r2SCAN+rVV10 predicts that a single Ir adatom on one-layer MoTe2 has a d(ad–Te), shortest, most stable site of 2.48 Å, an adatom height at the lowest-energy site, relative to the outermost atom of the clean surface of 1.10 Å, a Bader charge at the most stable site of -0.51 e and a magnitude of the Hirshfeld atomic spin population N↑ − N↓ of the adatom at the minimum-energy site of 0.46 μ_B.